Calculated properties

According to transition-state theory on RPBE with r2SCAN+rVV10's prefactor, a single Cu atom adsorbed on a pseudomorphic Pd single layer on Cu(100) (remark: not checked against measurements; the adatom is partly embedded, or the surface buckles under it; probably depends on the cell's size; the added element's arrangement is assumed; the prefactor is assumed, and may be tenfold off) has an exchange frequency per pathway with a surface atom at 25 °C of 2.1e-05 s⁻¹, an exchange frequency per pathway with a surface atom at 100 °C of 0.061 s⁻¹, an exchange frequency per pathway with a surface atom at 250 °C of 550 s⁻¹ and an exchange frequency per pathway with a surface atom at 400 °C of 85000 s⁻¹.